Simulation summary

the surface reaction Ru(acac)2(CO)₂* -> Ru(CH₃C(O)CHC(CH₂)O)(acac)(CO)₂* + H* on the (101̄5) surface of Ru precovered with 5.9 CO per nm² (1.69 nm² cell, acac: acetylacetonate) was studied in harmonic transition-state theory on rev-vdW-DF2 (remark: this method missed its lab check on clean surfaces' barriers; any barrier to entering the layer is left out; may be too fast, as any rise to the separated fragments isn't counted), where its log10 of the reaction probability per collision from the gas (300 °C, if the layer doesn't block it) equals 0.0.